Calculated properties

Ti2Rh (space group I4/mmm), -1.2% biaxial strain in the (001) plane | LAK | V/N 16 Å3/atom
tetragonal LaTi2Zn (space group P4/mmm) | r2SCAN meta-GGA | V/N 20 Å3/atom
TiZr2Al (space group I4/mmm) | r2SCAN meta-GGA | V/N 20 Å3/atom
tetragonal V4GaGe (space group P4/mmm), +1% (001) biaxial strain | GGA-PBEsol | V/N 14 Å3/atom